Formula	Symmetry	Functional	Interband ε2 (0.5 eV)	Interband ε2 (0.75 eV)	Interband ε2 (1 eV)	Interband ε2 (1.25 eV)	Interband ε2 (1.5 eV)	Interband ε2 (2 eV)
Pd₈As₂Se	C2/m	r2SCAN	70	51	36	30	24	14